Calculated properties

[DFT-PBEsol] α-cristobalite SiO2(101) slab bearing 4.9 single silanols (≡Si-OH) per square nanometer of surface, band of the symmetric N-H stretch of NH2 bonded to Hf and N (one mode per cell) at the reacting site after the step O-HfCl3* + N2H4 → O-HfCl2(NHNH2)* + HCl (earlier: HfCl4 binds at O-H and loses Cl as HCl), 1.6 nm² cell (remark: not checked against measurements; another conformer than in r2SCAN+rVV10; the product may have lower forms): per-cell infrared absorption intensity for light polarized normal to the surface = 0.8 km/mol